Task: estimate the r2SCAN shifted to the HSE06 gap result for Mg6Sn2Ge (Immm).
Answer: long-wavelength limit of the optical refractive index n_∞ 3.85, ion-clamped dielectric constant 14.9, index of refraction at 589 nm 5.58, long-wavelength birefringence 0.023, birefringence at 589 nm 0.196 and direct-transition absorption onset at α = 1 × 10⁴ cm⁻¹ 1.57 eV

Q: What does r2SCAN give for Mg2RuIn (Immm, #71)?
A: The wavelength of the reflectance dip is 550 nm and the reflectivity at the bottom of the spectral dip is 39 %.

Q: What does r2SCAN give for Sc4Ni5Zn (P4/mmm)?
A: The wavelength of the reflectance dip is 480 nm and the reflectivity at the bottom of the spectral dip is 38 %.

Q: What does r2SCAN give for CuSbOTe (Pbcm, #57)?
A: The V_zz at the Cu nucleus is 2.90 ×10²¹ V/m², the η of the EFG at Cu is 0.23, the absolute value of eQV_zz/h at the copper nucleus is 15.4 MHz, the Cu NQR frequency ν_NQR (highest line) is 7.79 MHz, the V_zz at the O nucleus is -8.53 ×10²¹ V/m² and the η of the EFG at O is 0.53.

Q: What does r2SCAN give for Ti2CuGa (P4/mmm)?
A: The mean imaginary part of the interband dielectric function from 800 to 2500 nm is 27.

Q: What does r2SCAN give for FeIr5 (Cm, #8)?
A: The Fe 3d projected DOS at the Fermi level (states/eV per Fe atom) is 0.57 and the Ir 5d projected DOS at the Fermi level (states/eV per Ir atom) is 0.91.

Q: What does r2SCAN+U give for Cd2PuO5 (Cmcm)?
A: The average volume of cadmium atoms by Bader partitioning is 15.6 Å³, the average volume of plutonium atoms by Bader partitioning is 14.3 Å³ and the average volume of oxygen atoms by Bader partitioning is 15.7 Å³.

Q: What does r2SCAN shifted to the HSE06 gap give for LuCrPoO6 (P-31c, #163)?
A: The long-wavelength limit of the optical refractive index n_∞ is 2.53, the ion-clamped dielectric constant is 6.40, the index of refraction at 589 nm is 3.56, the long-wavelength birefringence is 0.621, the birefringence at 589 nm is 1.835 and the direct-transition absorption onset at α = 1 × 10⁴ cm⁻¹ is 1.97 eV.